Simulation summary

HSE run on AuAgO2 [Pmna] finished: atomic volume = 14.9 Å3/atom
rVV10 run on BiNi₅Te₂ [I4/mmm] finished: bulk modulus B = 48 GPa
GGA-PBEsol run on Co₂ZnZr₂ [C2/m] finished: electronic DOS in a window of about ±0.4 eV centered on the Fermi energy = 0.895 states/eV per atom, maximum phonon frequency at Γ (simulation cell) = 267.3 cm⁻¹
r²SCAN run on PdSiSr [P6₃/mmc] finished: heat of formation = -0.70 eV atom⁻¹
HSE run on F₆IrNa [R3̄], uniaxial ε_[11̄00] = +3%, ε_⊥ = 0 finished: calculated band gap = 1.84 eV
EV93 run on Br₂CsFHRb₃ [Pm] (remark: doubtful) finished: direction-averaged hole mass m_h (harmonic mean) = 3.617 m_0
r²SCAN run on Co₄SnZr [F4̄3m] (remark: without LO-TO splitting) finished: maximum zone-center phonon frequency (no LO-TO splitting) = 302 cm⁻¹
PET-OMat-S (machine-learned potential) run on Cu₂In [Fd3̄m] finished: heat of formation = -0.03 eV atom⁻¹ [experiment: Cu2In (η, P63/mmc): formation enthalpy -24 kJ/mol]
GGA-PBEsol run on HfWO4 [Cmmm] finished: bulk modulus B = 248 GPa
GGA-PBEsol run on BiMn₂Rh₂Sb [P4̄m2] finished: electronic DOS in a window of about ±0.4 eV centered on the Fermi energy = 0.664 states/eV per atom, spin polarization near E_F = 12.85 %, maximum phonon frequency at Γ (simulation cell) = 217.2 cm⁻¹, largest local magnetic moment (spin contribution) = 3.669 μ_B, mixing energy relative to MnRhSb and MnRhBi in the F4̄3m structure = 2.671 meV/atom
GGA-PBEsol run on W (tungsten) [Im3̄m], uniaxial strain ε = +2.25% along [110] finished: bulk resistivity at room temperature = 5.4 μΩ·cm [experiment: unstrained W (Im-3m): resistivity 5.49 μΩ cm (bulk)]
Stillinger-Weber (force field) run on ordered CdS₀.₇₅Se₀.₁₂₅Te₀.₁₂₅ [R3m], uniaxial strain ε = -2% along [0001] finished: atomic volume = 25.9 Å3/atom
PET-OMAD-S (machine-learned potential) run on C₂Ta₃Ti [Pm] (remark: doubtful: the cell is unstable against strain in DFT) finished: bulk modulus B = 208 GPa
HSE run on BGe₂LaRu₂ [P4/mmm] finished: calculated band gap = 0.00 eV
HSE run on CaIn₄La [Imm2], uniaxial strain ε = -1% along [100] finished: atomic volume = 27.9 Å3/atom
GGA-PBEsol run on BeCd₄Te₅ [R3m], uniaxial strain ε = +2% along [0001] finished: energy relative to the unstrained structure = 2.432 meV/atom, tension-positive uniaxial stress = 1.246 GPa